Computed values

DFT-PBEsol gives cubic Ca₈Co (space group No. 225) a lowest zone-center optical phonon frequency (negative if imaginary) of 64.96 cm⁻¹.
PET-OMAD-S (machine-learned potential) gives orthorhombic Cu₂Ga₄AsPSe₄ (space group No. 21) a V/N of 21.4 Å^3/atom.
PBEsol+DMFT gives rhombohedral MnTeS₂ (space group No. 166) (-1% biaxial strain in the (0001) plane) a computed E_gap of 0.00 eV.
DFT (LDA) predicts that Pb2Cr3As2O2 (space group I-4m2) (-3% biaxial strain in the (001) plane) has a magnetic moment of 0.35 μ_B/atom.